Simulation summary

[HSE06] CsRbHgF6 [P3m1], neutral Rb self-interstitial, supercell size: 27 atoms, reference: pure elements (remark: doubtful: it includes the strain energy of another functional's geometry): formation energy = -3.48 eV
[HSE06] MgZnGa4O8 [C2/m], neutral Ga vacancy (4-fold site), supercell size: 28 atoms, reference: pure elements (remark: doubtful: it includes the strain energy of another functional's geometry): formation energy = 10.03 eV
[PBEsol] Au5Ag7 [Pmm2], neutral Ag vacancy (site 4 of 5), 36-atom supercell, Ag-rich conditions: formation energy = 0.99 eV
[SCAN+rVV10] Fe3Sn7 [Im-3m], neutral Sn-on-Fe antisite, 40-atom cell, Fe-rich (remark: doubtful: it includes the strain energy of another functional's geometry): formation energy = -0.44 eV